Simulation summary

Task: estimate the r2SCAN+rVV10 result for the etch step (*Si)3SiBr + H2O(g) + H2O(g) → (*Si)3Si(OH) + HBr(g) + H2O(g) (H2O replacing Br, with a second H2O as the proton's relay) on Si(111), with one Br on each top Si atom (1.15 nm² cell).
Answer: length of the new Si-O bond in the product 1.64 Å

Q: What does r2SCAN+rVV10 give for the reaction Ga-O-H* + SiCl4 → Ga-O-SiCl3* + HCl (next cycle's ligand exchange; following O-H* + GaMe3 → O-GaMe2* + CH4 and then O-GaMe2* + H2O → O-GaMe(OH)* + CH4 and then O-GaMe(OH)* + H2O → O-Ga(OH)2* + CH4; the grafted Ga is bonded to one O and one OH of the surface) on α-cristobalite SiO2(101) with 4.9 single silanols per nm² (1.63 nm² cell) (remark: the starting surface has a lower form)?
A: The length of the new Si-O bond in the product is 1.58 Å.